Computed values

Task: estimate the r²SCAN+rVV10 shifted to the HSE06 gap result for Na3Ba2SrBiSb2 (Amm2).
Answer: computed onset energy in excess of the band gap Eg 0.20 eV, direct absorption onset at α = 10 μm⁻¹ 2.02 eV, direct absorption coefficient at 589 nm 12 per μm and ideal solar cell efficiency for a 0.5 μm thick absorber with direct absorption only 27.7 %